Calculated properties

Within hybrid DFT (HSE06), the O-site F dopant in a-InGaZnO4 (O site with Ga, Zn and In neighbors at 1.82, 2.01 and 2.11 Å in the pristine host, Fermi level at the CBM, relative to ½F2 and ½O2) (remark: a learned potential made the glass; not checked against measurements; one site in one model; the ion has left its site, so it's more like an interstitial near a neutral vacancy) is found to have an E_f (q = -1) of 0.09 eV. Within r²SCAN+rVV10, Zn-Ti co-doped wurtzite AlN with 16.7% Zn and 16.7% Ti on the cation sites (stress-free, one Al32Zn8Ti8N48 SQS, homogeneous ferroelectric reversal along the path through the layered-hexagonal nonpolar reference) is found to have a mean distance moved by the anions relative to the cations of 1.173 Å and an effective charge of an anion over its travel of -2.99 e. Within PBE0-D3(BJ)/SMD//B3LYP-D4, the aqueous reaction H3PO4 + Ga(OH)2(OGaF(OH)(H2O))(H2O) → P(O)(OH)2(OGaF(OH)(H2O)) + Ga(OH)3(H2O) (1 mol dm⁻³ in pure water, undissociated forms, no explicit solvent) (remark: checked against only a few measurements) is found to have a free energy of reaction ΔG_r (T = 25 °C) of 4.1 kJ mol⁻¹. Within DFT (r2SCAN), monoclinic (P21/c) ZrO2 (clamped to the polar phase's (001) plane at -3% biaxial strain, in its own lowest orientation) (remark: not checked against measurements) is found to have a smallest pseudocubic lattice constant of 4.920 Å, an intermediate edge length of the pseudocubic cell of 5.127 Å and a largest pseudocubic lattice parameter of 5.446 Å. gaseous AlMe(OMe)⁻ (singlet, anion of: methoxo(methyl)aluminium) was studied in ωB97X-D3(BJ), where its distance from the aluminum centre to a ligand carbon atom equals 2.041 Å, its R_Al–O equals 1.792 Å and its θ(C–Al–O) equals 97 degrees. a substrate-free Hf0.5Zr0.5O2 film 5 cation layers thick, cut parallel to the (101) plane of the tetragonal P42/nmc crystal (hkl for a 3.6 × 3.6 × 5.2 Å cell, Hf/Zr planes alternating, +4 O (peroxide) per face per 45 Å²) was studied in LDA on r²SCAN+rVV10 geometries (remark: not checked against measurements; it may have no barrier to the lower form; only metastable), where its surface formation energy (mean of both faces, relative to the crystal and free O2 at 0 K) equals 1.6 J m-2, its excess energy over the bulk monoclinic (P21/c) polymorph and free O2 molecules at 0 K equals 539.4 meV per cation, its adsorption energy per O atom as peroxide, relative to the bare film and O2 (negative if favorable) equals 0.121 eV and its magnitude of the vacuum-level step across the film equals 0.42 eV. Within RPBE + transition-state theory with a kT/h prefactor, a regular Hf-O bond near the interface of amorphous HfO2 on monolayer WSe2 (2.4 Å into the amorphous HfO2 from interface 1, total charge 0, reaction: Hf-O + H2O → Hf-OH + H-O) (remark: one path at one site in one model; not checked against measurements) is found to have a lg(k_f/s⁻¹), ZPE-corrected, at 125 °C of 1.0 and a lg(k_f/s⁻¹), ZPE-corrected, at 400 °C of 6.1. Within hybrid DFT (HSE06), Ge on C's site next to a vacancy of C in C (space group Fd-3m) (net spin 1 μB at charge +1 and 2 μB at charge 0) (remark: such values missed their lab check) is found to have a PL FWHM (0 K, electron capture, initial charge +1) of 0.21 eV and a FWHM at 0 K of the luminescence from hole capture by a centre of charge 0 of 0.20 eV. Within r²SCAN+rVV10, wurtzite-type Al0.75Sc0.25N with lutetium substituted on 12.5% of the cation sites (σ = 0, Al30Sc12Lu6N48 SQS (one configuration), lowest path found for P reversal of 48 f.u., no constraint on the path) (remark: not checked against measurements) is found to have a ferroelectric switching barrier of 60.0 meV per formula unit. Within harmonic transition-state theory on rev-vdW-DF2, Nb(N(CH3)2)4* → Nb(N(CH3)2)3* + N(CH3)2* on the Si-terminated NbSi2(10-12) surface (remark: this method missed its lab check on barriers) is found to have a log10 of the rate constant of the forward reaction in s⁻¹ at 200 °C of 9.6, a log10 of the rate constant of the forward reaction in s⁻¹ at 300 °C of 10.2, a log10 of the rate constant of the forward reaction in s⁻¹ at 400 °C of 10.6 and a log10 of the reverse reaction rate per site in s⁻¹ at unit coverages and 300 °C of -8.6. Within r²SCAN+rVV10, a gain peak (mostly the Si-H stretch of SiH bonded to three Si) in the infrared difference spectrum (after less before, reacting groups only, field normal to the surface, 20 cm-1 line width) of the step SiH2Cl2(g) → SiHCl2* + H* (at two bonded surface atoms (bare Ge and bare Ge)) on (110)-oriented silicon with hydrogen surface termination outside the reaction site (cell area 1.3 nm²) (remark: not checked against measurements; this method's intensities are noisy on Si and Ge, and weak ones by twofold or more; the product may have lower forms) is found to have an IR intensity gain per cell, expressed as a single line of equal peak height of 11 km/mol. the formation of the Ru(CO)4⁺/Br⁻ ion pair in electron collisions with free RuBr(CO)4 molecules was studied in B2GP-PLYP-D3(BJ)//ωB97X-D3(BJ) (remark: not checked against measurements), where its thermochemical threshold at 0 K equals 6.77 eV. The solute Au on the (111) surface of Ni (space group Fm-3m) (unreconstructed, with the B step (close-packed, with a triangular microfacet), on the vicinal (332) surface with terraces 11.3 Å wide, one Au per 7.3 Å of step, with Au in place of a step-edge Ni atom) was studied in r²SCAN+rVV10 on rescaled PBEsol geometries, where its magnetic moment on the Au atom equals 0.0 Bohr magnetons. Within hybrid DFT (HSE06), a Ga-on-Sn substitution in cassiterite (stannic oxide) (defect charge of -1) is found to have a minimum principal value of the onsite force-constant tensor Φ_ii of the gallium atom of 10.9 eV/Å², an on-site force constant of Ga along the intermediate principal axis of 11.0 eV/Å² and a maximum principal value of the onsite force-constant tensor Φ_ii of the gallium atom of 18.3 eV/Å². A H interstitial defect neighboring an O-on-N substitution in wurtzite aluminum nitride (charge +1, spin 1/2, about Cs symmetry, nucleus: Al with 3 N at 1.87 to 1.89 Å, 1 H at 1.96 Å and 1 O at 1.98 Å, 1.96 Å from the atom with the most spin, mean of 2 alike) was studied in PBEsol on HSE06 geometries (remark: this charge is never the stable one), where its ²⁷Al C_Q equals 13.1 MHz and its net spin within the atom's Voronoi cell equals 0.010 electrons. perovskite SrTiO3 with 1 Sc substituting for Ti and 1 H interstitial per 8 formula units (lowest-energy config. found, stress = 0, SG P1, pseudocubic a ≤ b ≤ c) was studied in DFT (LDA) (remark: not checked against measurements; the cell is polar, so this may be a frozen ferroelectric's response; omits the quantum motion that keeps real SrTiO3 non-polar; includes local shifts around the defects), where its P_ionic from formal oxidation states equals 8.2 μC cm⁻².